Calculated properties

With PW91, we obtain for W2CoAl5 [P4/mmm] (+1.5% uniaxial strain along [100]) a magnetic moment per atom of 0.20 μ_B/atom.

With B3LYP, we obtain for Pb$_{2}$S$_{6}$Ti [P$\bar{3}$m1, no. 164] (remark: doubtful: the step to a band edge, which was taken from another method's bands, may not hold here) a calculated VBM–CBM gap of 0.91 eV.